Simulation summary

With PBE, we obtain for MoP in P-6m2 (remark: doubtful: it includes the strain energy of another functional's geometry) a formation energy from the elements of -0.66 eV/atom.

With PET-OMat-S (machine-learned potential), we obtain for AuCu3Sn4 in #12 a formation energy from the elements of -0.07 eV/atom.

Calculations on CdMnTe2 in P3m1 with r²SCAN (remark: not the ground state; doubtful: it includes the strain energy of another functional's geometry) yield a formation energy from the elements of -0.56 eV/atom.

With SCAN, we obtain for Mg3SbAs in #67 a formation energy from the elements of -0.43 eV/atom.

With SCAN, we obtain for a 2D sheet of NbSnPtSe2S4 (remark: doubtful: it includes the strain energy of another functional's geometry) a formation energy from the elements of -0.58 eV/atom.

Calculations on PtPdSe2S2 in #14 with PET-MAD-S 1.6 (machine-learned potential) (remark: doubtful: it relaxed to a cell whose proportions differ from the given one's by over 8%) yield a formation energy from the elements of -0.35 eV/atom.

Calculations on Ba2SrSn3O9 in #164 with PBE (remark: doubtful: it includes the strain energy of another functional's geometry) yield a formation energy from the elements of -2.16 eV/atom.

With LDA, we obtain for HfZrS4 in C2/m (remark: doubtful: it includes the strain energy of another functional's geometry) a formation energy from the elements of -1.70 eV/atom.

Calculations on Y2ScNbO7 in Cm with SevenNet-l3i5 (machine-learned potential) yield a formation energy from the elements of -3.24 eV/atom.

With r²SCAN, we obtain for RuAl2 in I4/mmm a formation energy from the elements of -0.76 eV/atom.

Calculations on Zr5CN4 in #139 with SevenNet-l3i5 (machine-learned potential) yield a formation energy from the elements of -1.57 eV/atom.

With r²SCAN, we obtain for TiMo2WGe8 in #6 (remark: doubtful: it includes the strain energy of another functional's geometry) a formation energy from the elements of -0.11 eV/atom.

Calculations on ReSnS2Te2 in #44 with SevenNet-l3i5 (machine-learned potential) yield a formation energy from the elements of -0.30 eV/atom.

With LDA, we obtain for MnCdV2O7 in #5 (remark: not the ground state) a formation energy from the elements of -2.21 eV/atom.

With PBEsol, we obtain for ordered Ta0.5Nb1.5O5 in #6 a formation energy from the elements of -2.72 eV/atom.

Calculations on TaNbO5 in #2 with WC (remark: doubtful: it includes the strain energy of another functional's geometry) yield a formation energy from the elements of -2.95 eV/atom.

Calculations on InAlO3 in R3m with PBEsol yield a formation energy from the elements of -2.37 eV/atom.

With LDA, we obtain for ordered In0.5Ga0.5S in #186 a formation energy from the elements of -0.67 eV/atom.

Calculations on Sc2Hf2Cu3Ag in #107 with rev-vdW-DF2 yield a formation energy from the elements of -0.19 eV/atom.

Calculations on CaB6 in #221 with PET-OMat-S (machine-learned potential) yield a formation energy from the elements of -0.40 eV/atom. In the lab, it shows a formation enthalpy of -28.6 kcal/mol (298 K).

With MS2, we obtain for rhombohedral BiAlO3 (remark: doubtful: it includes the strain energy of another functional's geometry) a formation energy from the elements of -2.27 eV/atom.

With PET-OMat-S (machine-learned potential), we obtain for LaPd2Ge2 in #139 a formation energy from the elements of -0.86 eV/atom.

With SevenNet-0 (machine-learned potential), we obtain for ordered Cd0.5Hg0.5S in #160 a formation energy from the elements of -0.38 eV/atom.

With LDA, we obtain for FeWCoNi in Cmme a formation energy from the elements of -0.09 eV/atom.